Task: estimate the r2SCAN+rVV10 result for La4SnTe3 (I4/mmm, #139).
Answer: volume per atom 34 Å^3/atom

Q: What does r2SCAN0 give for Sr2Hf7O16 (R-3, #148)?
A: The volume per atom is 12 Å^3/atom.